Calculated properties

compound & system & method & remark & result \\
\hline
H-doped β-Ga$_{2}$O$_{3}$ (C2/m, 1.11% of O sites substituted, 6.3×10²⁰ cm⁻³) & periodic array of neutral dopants, site beside 3 Ga (1 of them tetrahedral), at the undoped r2SCAN lattice, site symmetry m & DFT-r2SCAN & not checked against measurements; another form is close in energy, and other methods may prefer it & average first-shell distance around hydrogen 2.062 Å; length of the shortest bond to hydrogen 1.621 Å; maximum nearest-neighbor (NN) distance d$_{max}$ of H 2.282 Å; off-centre displacement of hydrogen 0.22 Å; mean radius R$_{1}$ of the replaced atom's first coordination shell in the dopant-free host 1.909 Å; direction-averaged linear strain of the lattice at zero stress 0.138 % \\
O-site-doped In$_{2}$O$_{3}$ (Ia-3) with [H]/([H] + [O]) = 2.08% (9.5×10²⁰ cm⁻³) & periodic array of neutral dopants, at the undoped r2SCAN lattice, site symmetry 1 & DFT-r2SCAN & not checked against measurements & average first-shell distance around hydrogen 2.294 Å; length of the shortest bond to hydrogen 2.041 Å; maximum nearest-neighbor (NN) distance d$_{max}$ of H 2.498 Å; off-centre displacement of hydrogen 0.20 Å; mean radius R$_{1}$ of the replaced atom's first coordination shell in the dopant-free host 2.188 Å \\